First-principles data

Q: What does r2SCAN+D3(BJ) give for WMo$_3$Se$_8$ (P$\bar{6}$m2) (-0.75% axial strain in the [11$\bar{2}$0] direction)?
A: The energy relative to the unstrained cell is 0.659 meV/atom and the uniaxial stress, positive in tension is -1.385 GPa.